According to SCAN, La2Ti2O5S (P4/mmm, no. 123) has a density of states within about 0.2 eV of the Fermi level of 0.367 states/eV per atom.

At the DFT (PBE) level, Pb3Si (P3m1, no. 156) shows a density of states within about 0.2 eV of the Fermi level of 0.318 states/eV per atom.

At the revPBE level, a nanosheet of ReSSe (fixed WSSe cell) shows a density of states within about 0.2 eV of the Fermi level of 1.101 states/eV per atom.

According to DFT (LDA), Ga4C (P-43m, no. 215) has a density of states within about 0.2 eV of the Fermi level of 0.310 states/eV per atom.

At the optB88-vdW level, In2AlNAs2 (P3m1, no. 156) (under an applied pressure of 4.5 GPa) shows a density of states within about 0.2 eV of the Fermi level of 0.147 states/eV per atom.

At the PBE+D3(BJ) level, WVS4 (P-6m2, no. 187) (-1% isotropic strain within the (0001) plane) shows a density of states within about 0.2 eV of the Fermi level of 0.322 states/eV per atom, a spin polarisation near the Fermi level of -29.72 %, a largest spin moment on one atom of 0.649 μB, an energy relative to the unstrained cell of 2.983 meV/atom and a mean in-plane stress, positive in tension of -2.713 GPa.

At the PBE+D3(BJ) level, In4P3Cl3 (P-1, no. 2) (-2% isotropic strain within the (001) plane) shows a density of states within about 0.2 eV of the Fermi level of 0.305 states/eV per atom, an energy relative to the unstrained cell of 4.067 meV/atom and a mean in-plane stress, positive in tension of -1.350 GPa.

According to DFT (PBE), ZnGeSn2N4 (I-4, no. 82) has a density of states within about 0.2 eV of the Fermi level of 0.147 states/eV per atom.

At the DFT (PBE) level, Cd3Sn2Se2Te3 (I4mm, no. 107) (under an applied pressure of 2 GPa) shows a density of states within about 0.2 eV of the Fermi level of 0.205 states/eV per atom.

According to DFT (LDA), V3NbC4 (Cmmm, no. 65) (fixed Ta3NbC4 cell) has a density of states within about 0.2 eV of the Fermi level of 0.646 states/eV per atom.

At the DFT (PBEsol) level, Ba2Sn3 (Immm) (+1.6% biaxial strain in the (010) plane) shows a density of states within about 0.2 eV of the Fermi level of 0.567 states/eV per atom, an energy relative to the unstrained cell of 3.310 meV/atom and a mean in-plane stress, positive in tension of 0.999 GPa.

At the DFT (PBEsol) level, Pt7Rh (P4/mmm, no. 123) shows a density of states within about 0.2 eV of the Fermi level of 1.069 states/eV per atom.